YMo2Si2C in P4/mmm, No. 123, Ge on the Si site, 1 in 16 by HSE06 -> electronic DOS in a window of about ±0.4 eV centered on the Fermi energy 0.352 states/eV per atom
ZrCuGe in Pnma, No. 62, Hf on the Zr site, 1 in 8 by PBEsol -> electronic DOS in a window of about ±0.4 eV centered on the Fermi energy 0.433 states/eV per atom
ScTiNi4Al2 in P4/mmm, No. 123, Zr on the Ti site, 1 in 4 by PBEsol -> electronic DOS in a window of about ±0.4 eV centered on the Fermi energy 0.676 states/eV per atom
SrCa3Mg in Pm-3m, No. 221 by r2SCAN -> electronic DOS in a window of about ±0.4 eV centered on the Fermi energy 1.001 states/eV per atom
Ag3BiO4 in P-43n, No. 218 by r2SCAN -> electronic DOS in a window of about ±0.4 eV centered on the Fermi energy 0.445 states/eV per atom, Hill shear modulus 11.12 GPa, Hill-averaged Young's modulus 32.35 GPa, Poisson's ratio (Hill) 0.454, vL (polycrystal) 3.923 km/s, polycrystalline transverse sound velocity 1.139 km/s
Ti5C4N in R-3m, P substituting for N, 1 in 4 by PBEsol -> electronic DOS in a window of about ±0.4 eV centered on the Fermi energy 0.226 states/eV per atom
Zr2Ta2MoC5 in Imm2, No. 44, Ge on the C site (site 2 of 5), 1 in 15 by PBEsol (remark: doubtful: it relaxed to a cell whose proportions differ from the given one's by over 8%) -> electronic DOS in a window of about ±0.4 eV centered on the Fermi energy 0.319 states/eV per atom
Y3NiIn5 in P31m, No. 157 by r2SCAN -> electronic DOS in a window of about ±0.4 eV centered on the Fermi energy 0.354 states/eV per atom